rhombohedral barium titanium oxide (R3m), indium dopant on a titanium site (In(Ti)) / DD-RSH-CAM / In–O nearest-neighbour bond length for charge +1: 2.11 angstrom / off-center distance of the In dopant, charge state +1: 0.16 angstrom / In–O nearest-neighbour bond length for charge -1: 2.13 angstrom / off-center distance of the In dopant, charge state -1: 0.19 angstrom
AlN(0001) with co-adsorbed H on surrounding sites, reaction GeH4(g) + NH2* → NH(GeH3)* + H2(g) (exchange with a surface group; the two bonds swap partners) at a surface Al atom, θ_H = 0.75 ML, neighbouring Al site occupied by H, cell area 1.00 nm² / r2SCAN+rVV10 (remark: the surface rearranged as it relaxed) / Bader charge on the reacting N atom in the transition state: -1.84 e / Bader charge on the reacting Ge atom in the transition state: 1.51 e
one HCl molecule on free-standing monolayer h-BN with a ten-atom hole (two fused rings) whose 8 rim atoms each carry one H, the relaxed defect's two sides differ, and one is called the upper / HSE06-D3(BJ) on r2SCAN+rVV10 geometries (remark: r2SCAN+rVV10 missed its lab check on the few such cases measured) / adsorption energy (in its physisorption well on the upper side on the way in, negative if bound): -0.213 eV
interstitial F in amorphous In-Zn oxide (In:Zn = 2:1), mean over sites / DFT-HSE06 (remark: a learned potential made the glass; not checked against measurements; a lower hop is often missed; one hop doesn't show how mobile it is) / lowest Em for one F hop, q = -1: 0.99 eV
the aqueous cleavage of the Si-H bond of SiH2(SiH3)-H (a cluster model of silicon) by HF2⁻ with NH4⁺, 3 further explicit waters, etchant at 1 mol/L, its parts already together, associative path / PBE0-D3(BJ)/SMD//B3LYP-D4 (remark: this method missed its lab check) / Δ‡G at 25 °C (greatest increase from the reactants or any preceding local minimum): 72.0 kJ mol⁻¹ / log10 of the Eyring rate constant per bond (s⁻¹) at 25 °C and 1 M preassociated etchant: 0.2
zinc blende Al0.75Sc0.25N with P on 2.08% of the anion sites, stress-free, one quasi-random Al36Sc12PN47 cell / DFT-r2SCAN (remark: not checked against measurements) / energy relative to the wurtzite phase: 98.6 meV per formula unit
alpha-gallia, carbon dopant on a gallium site (C(Ga)), q = +1, with off-site relaxation of the carbon atom / HSE06 (partly with r2SCAN force constants) + T-matrix (remark: not checked against measurements; the defect's scattering is probably a little low; a charged defect's resonance can depend on the cell's size) / lowest resonance frequency of phonon scattering from scattering phase shifts, sharp and broad resonances alike: 4.1 THz
H diffusion along the (10-12)[1-210] symmetric tilt grain boundary in hcp Ru / DFT-r2SCAN (remark: this method missed its lab check) / H_i migration barrier, [12̄10] direction: 0.29 eV / H_i migration barrier, [101̄1̄] direction: 0.76 eV
clean W(110) surface, band of the C-C stretch of CH3 bonded to C (mixed with the rock of CH3 bonded to C; skeletal bend at S bonded to C and three W; one mode per cell) at the reacting site after the step EtSH → SEt* + H* (EtSH dissociates at a bond to H), A_cell = 1.1 nm² / r2SCAN+rVV10 (remark: not checked against measurements; the product may have lower forms) / IIR per cell (E ⊥ surface): 1.4 km/mol
amorphous Ga-Zn-O with Ga:Zn = 2:1, Ga atom (bonded to 4 O; to 5 O without the defect; 3.65 Å from the defect) at interstitial H (charge -1; as H on metal; nearest metals Ga at 1.6 Å, Ga at 2.7 Å, Zn at 3.0 Å, Zn at 3.0 Å and Ga at 3.1 Å) / DFT-r2SCAN (remark: such values missed their lab check; a learned potential made the glass; usually not the lowest form at this charge) / ⁷¹Ga QCC (C_Q): -8.9 MHz / EFG asymmetry parameter η: 0.24
fivefold site on the (100) surface of ScF₃, reaction Sc(tfac)3* → Sc vacancy + Sc(tfac)3(g) (tfac = trifluoroacetylacetonate) at a top Sc atom (originally bonded to 5 F), A = 1.62 nm² per surface cell / HSE06-D3(BJ)//r2SCAN+rVV10 (remark: not checked against measurements; a state may be metastable; crowded by its periodic images; includes a rearrangement of the surface; the vacancy's form may be peculiar to r2SCAN+rVV10) / desorption energy (E_des) of the etch product: 3.16 eV
interstitial H near the interface of Al2O3 on In-terminated InP(001), 6.1 Å into the InP from interface 2, the lower cation-terminated (001) face of InP against Al2O3, bonded to 1 P at charge +1, bonded to 1 In at charge -1 / DFT-r2SCAN (remark: one site in one model; its depth differs with its charge; the same calculation in HSE06 missed its lab check) / effective correlation energy U (negative for negative-U behavior), charge state 0: -0.38 eV
tin cluster (n = 5) on a bare ZrN(100) substrate, unreacted with the surface / RPBE (remark: the same calculation in r2SCAN+rVV10 missed its lab check; the program warned about an electronic state) / energy of the heaped or upright form relative to the flat-lying form: 0.33 eV
reaction 4 TiCpCl3(g) + SiHCl3(g) + H2(g) → TiSi(s) + 3 TiCl4(g) + 10 C2H2(g) + 3 HCl(g) / rev-vdW-DF2 (remark: this method missed its lab check, putting depositions too far uphill) / electronic contribution to the reaction energy: 26.73 eV / ΔG_rxn (200 °C, each gas at 1 bar): 17.88 eV / ΔG_rxn (300 °C, each gas at 1 bar): 16.25 eV / ΔG_rxn (400 °C, each gas at 1 bar): 14.62 eV
zinc blende boron monoarsenide, germanium dopant on a boron site (Ge(B)), spin magnetic moments of 0 and 1 μB in charge states +1 and 0, respectively / DFT-HSE06 (remark: such energies were too low in their lab check) / vertical emission energy for radiative capture of a hole by the defect in charge state 0: 1.78 eV / vertical excitation energy from the VBM to the defect level, initial charge state +1: 1.82 eV
a-SiO₂ surface, OH coverage 4.1 nm⁻², reaction O-H* + O-Ni(iPr-amd)* → (O)2Ni* + HiPr-amd (later ligand exchange; following O-H* + Ni(iPr-amd)2 → O-Ni(iPr-amd)* + HiPr-amd; the grafted Ni is bonded to one O of the surface; iPr-amd = N,N'-diisopropylacetamidinato), lateral cell area of 1.45 nm² / transition-state theory on RPBE//r2SCAN+rVV10 (remark: r2SCAN+rVV10 missed its lab check on barriers; may be largely strain; one patch of a glass that a learned potential made; the products lie above the transition state) / base-10 logarithm of the barrier-crossing rate constant in s⁻¹ at 100 °C: 5.9 / base-10 logarithm of the barrier-crossing rate constant in s⁻¹ at 200 °C: 7.3 / base-10 logarithm of the barrier-crossing rate constant in s⁻¹ at 300 °C: 8.2 / base-10 logarithm of the barrier-crossing rate constant in s⁻¹ at 400 °C: 8.9